Calculated properties

crystal & case & theory & remark & result \\
\hline
amorphous multicomponent oxide with In, Ga and Zn cations in a mole ratio of 4:1:1 & O atom (neighbours Ga at 1.83 Å (which has 4 O), Zn at 2.02 Å (4 O), In at 2.09 Å (5 O); 2.58 Å from the defect) at an O vacancy (charge +2; the missing O was bonded to 2 In, 1 Ga and 1 Zn; nearest metals Zn at 2.2 Å, Ga at 2.3 Å, In at 2.5 Å, In at 2.5 Å and Ga at 3.2 Å) & HSE06 on r²SCAN geometries & such values missed their lab check; a learned potential made the glass; includes a lasting rearrangement of the glass & ¹⁷O quadrupolar coupling constant C_Q 6.05 MHz; η$_Q$ 0.51 \\
reaction Al(CH$_3$CH(CH$_2$)CH$_3$)(EtCp)* → Al(CH$_3$CH(CH$_2$)CH$_3$)* + (EtCp)* on Al/Ir-terminated IrAl(110) & - & harmonic transition-state theory on r²SCAN+rVV10//rev-vdW-DF2 & the same calculation in rev-vdW-DF2 missed its lab check on barriers; an adsorbate's ring lies on the surface, and has nearly left its metal & log10 k$_f$(200 °C) in s⁻¹ 9.6; log10 k$_f$(300 °C) in s⁻¹ 10.2; log10 k$_f$(400 °C) in s⁻¹ 10.7 \\